Simulation summary

With r2SCAN, we obtain for the (100) facet of perovskite LaTmO$_{3}$ (top layer 2 O, then LaO) a vertical relaxation of surface oxygen (negative towards the centre of the slab) of -0.37 Å.

With r2SCAN, we obtain for the (001) facet of Cu$_{2}$GeSe$_{3}$ (Cc) (top layer 2 Cu, then Ge and, on the other side, top layer 3 Se, then Ge) an average surface energy of 0.35 J m⁻² and an azimuthally averaged mean surface stress (tensile > 0) of 0.5 N/m.

With r2SCAN with HSE06 band edges, we obtain for interstitial O in orthorhombic LaInO3 (Pnma) a (+1/+2) CTL above the VBM of 0.06 eV, a (+1/+2) CTL below the CBM of 4.25 eV, a (0/+1) CTL above the VBM of 0.75 eV, a (0/+1) CTL below the CBM of 3.56 eV, a (−2/0) CTL above the VBM of 2.25 eV and a (−2/0) CTL below the CBM of 2.05 eV.

Calculations on a V$_\text{Y}$ center in YSc$_{2}$N$_{3}$ (P$\bar{3}$m1) (in the growth limit that most favours this defect) with r2SCAN with HSE06 band edges yield a ΔH$_{f}$ (E$_{F}$ = E$_{VBM}$ + E$_{g}$/2) of 5.12 eV.

Calculations on a S$_\text{Cd}$ center in CdZn$_{4}$S$_{5}$ (P3m1) (1a position with (x, y, z) = (0, 0, 0)) with r2SCAN with HSE06 band edges (remark: further charges may be stable) yield a (+1/+2) CTL above the VBM of 0.23 eV, a (+1/+2) CTL below the CBM of 2.33 eV, a (0/+1) CTL above the VBM of 0.72 eV and a (0/+1) CTL below the CBM of 1.85 eV.

With r2SCAN, we obtain for the (100) facet of ScCr$_{6}$Ge$_{6}$ (Amm2) (top layer 2 Ge, then Ge) a WF of 4.98 eV.

Calculations on a C$_\text{P}$ center in MgBeSn$_{2}$P$_{4}$ (I$\bar{4}$) with DD-RSH-CAM (remark: further charges may be stable) yield a (−1/0) CTL above the VBM of 0.24 eV and a (−1/0) CTL below the CBM of 1.75 eV.

With r2SCAN, we obtain for the Hf$_\text{Si}$-B$_\text{Si}$ associate in beta-Si$_{3}$N$_{4}$ an E$_{bind}$ (energy cost of separating the pair) for B$_\text{Si}^{0}$ + Hf$_\text{Si}^{0}$ ⇌ (B$_\text{Si}$–Hf$_\text{Si}$)$^{0}$ of 0.46 eV and an E$_{bind}$ (energy cost of separating the pair) for B$_\text{Si}^{-1}$ + Hf$_\text{Si}^{0}$ ⇌ (B$_\text{Si}$–Hf$_\text{Si}$)$^{-1}$ of 0.38 eV.

Calculations on HfTeS (P3m1) with HSE06 yield a theoretical single-layer band gap of 0.46 eV.

Calculations on a Ba$_\text{K}$ center in K$_{2}$ThSeS$_{2}$ (C2/m) (Wyckoff position 2d (0, 0.5, 0.5), growth conditions most favorable for the defect) with r2SCAN+rVV10 with HSE06 band edges (remark: further charges may be stable) yield a ΔH$_{f}$ (E$_{F}$ = E$_{VBM}$ + E$_{g}$/2) of -0.63 eV.

With HSE06, we obtain for the V$_\text{Si}$-Zr$_\text{Si}$ associate in low quartz (SiO$_{2}$) (remark: a lower state of Zr_Si–v_Si(+1) may be missing; Zr_Si–v_Si can rearrange into a lower defect) a (0/+1) CTL above the VBM of 1.06 eV and a (0/+1) CTL below the CBM of 6.72 eV.

Calculations on the (100) surface of LaMg4Co (Pmma) (ending in half a plane of LaMgCo over Mg) with r2SCAN yield a WF of 3.01 eV.